Simulation summary

At the r²SCAN level, Co2Si2Tb (I4/mmm) shows a plasma frequency along the a axis of 3.5 eV and a ħω_p,c of 5.1 eV.